CaLaPrZn (space group I4/mmm)
functional: PET-OMat-S (machine-learned potential)
formation energy per atom: -0.12 eV atom⁻¹